Computed values

Compound  System  Functional  Remark  Result
CH3OH* → CH3* + OH* on Rh(111) precovered with 11.9 F atoms/nm²  cell cross-section 1.01 nm^2  harmonic transition-state theory on r2SCAN+rVV10//rev-vdW-DF2  the same calculation in rev-vdW-DF2 missed its lab check on clean surfaces' barriers; the slab's lower magnetic state isn't used  log10 of the forward rate constant in s⁻¹ at 200 °C -18.6; log10 of the forward rate constant in s⁻¹ at 300 °C -13.0; log10 of the forward rate constant in s⁻¹ at 400 °C -9.0; log₁₀(k_−1/s⁻¹), reverse step, per site with θ = 1 for each reacting adsorbate, T = 300 °C -2.9; decadic logarithm of the reactive sticking coefficient at 300 °C in the absence of blocking by the layer -16.5
the reaction SiH2Cl2* → SiHCl2* + H* on Si-terminated TaSi2(10-12) precovered with 7.9 Br per nm²  1.53 nm² cell  harmonic transition-state theory on r2SCAN+rVV10//rev-vdW-DF2  the same calculation in rev-vdW-DF2 missed its lab check on clean surfaces' barriers; the surface itself rearranges; an adsorbed state may be short-lived; it may split as it lands; the layer has a lower arrangement that the search missed; the layer rearranges into a higher form than its reference, and a lower one may exist; may include a further rebuilding of the surface; the barrier may be far too high, as the top wasn't joined to the reactant; no saddle, as the path falls straight to the products  log10 of the forward rate constant in s⁻¹ at 200 °C -6.1; log10 of the forward rate constant in s⁻¹ at 300 °C -3.3; log10 of the forward rate constant in s⁻¹ at 400 °C -1.2
reaction IrCl(CO)* → IrCl* + CO* on Si-terminated IrSi(011) (axes b < a < c) precovered with 2.5 Cl per nm²  cell cross-section 1.57 nm^2  harmonic transition-state theory on rev-vdW-DF2  this method missed its lab check on clean surfaces' barriers; an adsorbed state may be short-lived  log10 of the forward rate constant in s⁻¹ at 200 °C 0.9; log10 of the forward rate constant in s⁻¹ at 300 °C 2.9; log10 of the forward rate constant in s⁻¹ at 400 °C 4.4
reaction Ru(dmpd)2* + H* → Ru(dmpd)* + Hdmpd* on Ru(0001)  Hdmpd: 2,4-dimethyl-1,3-pentadiene, dmpd: 2,4-dimethylpentadienyl  harmonic transition-state theory on r2SCAN+rVV10//rev-vdW-DF2  the same calculation in rev-vdW-DF2 missed its lab check on barriers; the path may rise further; the barrier may be far too high, as the path may not begin at the reactant's lowest pose; only an estimate, as no saddle converged  lg(kf/s⁻¹) at 200 °C, site-normalised, unit coverages 5.9; lg(kf/s⁻¹) at 300 °C, site-normalised, unit coverages 6.9; lg(kf/s⁻¹) at 400 °C, site-normalised, unit coverages 7.7; log₁₀(k_−1/s⁻¹), reverse step, per site with θ = 1 for each reacting adsorbate, T = 300 °C -16.2
reaction MoO2(acac)2* + H* → MoO2(acac)* + Hacac* on Mo(111)  Hacac: acetylacetone (enol), acac: acetylacetonate  harmonic transition-state theory on RPBE//rev-vdW-DF2  probably too high; only an estimate, as no saddle converged  lg(kf/s⁻¹) at 200 °C, site-normalised, unit coverages 2.9; lg(kf/s⁻¹) at 300 °C, site-normalised, unit coverages 5.1; lg(kf/s⁻¹) at 400 °C, site-normalised, unit coverages 6.6; log₁₀(k_−1/s⁻¹), reverse step, per site with θ = 1 for each reacting adsorbate, T = 300 °C 7.5
the reaction Mo(NH2)Cl5* → MoCl5* + NH2* on Mo/N-terminated β-Mo2N(001)  -  harmonic transition-state theory on r2SCAN+rVV10//rev-vdW-DF2  the same calculation in rev-vdW-DF2 missed its lab check on barriers; may include the slab's own magnetism; the path may rise further; only an estimate, as no saddle converged; further bonds break past the saddle  log10 of the forward rate constant in s⁻¹ at 200 °C 8.0; log10 of the forward rate constant in s⁻¹ at 300 °C 8.8; log10 of the forward rate constant in s⁻¹ at 400 °C 9.4; log₁₀(k_−1/s⁻¹), reverse step, per site with θ = 1 for each reacting adsorbate, T = 300 °C -10.9
elementary step HCOOH* → COOH* + H* on CH2CHCH2-covered Ir(211) with 1.8 preadsorbed CH2CHCH2 per nm²  cell cross-section 1.09 nm^2  harmonic transition-state theory on r2SCAN+rVV10//rev-vdW-DF2  the same calculation in rev-vdW-DF2 missed its lab check on clean surfaces' barriers  log10 of the forward rate constant in s⁻¹ at 200 °C 12.1; log10 of the forward rate constant in s⁻¹ at 300 °C 12.3; log10 of the forward rate constant in s⁻¹ at 400 °C 12.4; log₁₀(k_−1/s⁻¹), reverse step, per site with θ = 1 for each reacting adsorbate, T = 300 °C 2.4
reaction AlH2(N(CH3)3)* → AlH2* + N(CH3)3* on Al-terminated D023-ZrAl3(110)  -  harmonic transition-state theory on r2SCAN+rVV10//rev-vdW-DF2  the same calculation in rev-vdW-DF2 missed its lab check on barriers  log10 of the forward rate constant in s⁻¹ at 200 °C 5.3; log10 of the forward rate constant in s⁻¹ at 300 °C 6.7; log10 of the forward rate constant in s⁻¹ at 400 °C 7.7; log₁₀(k_−1/s⁻¹), reverse step, per site with θ = 1 for each reacting adsorbate, T = 300 °C 7.0